DFT results

* HfSSe [P3m1], sheet, 4-layer stack: DFT-PBE (remark: doubtful) ionization potential 5.80 eV